Calculated properties

compound	symmetry	functional	average volume per atom [Å3/atom]
Cu2GeS3	Cm	DFT-r2SCAN	18.3
CdZn2Se3	P3m1	PET-OMAD-S (machine-learned potential)	24.2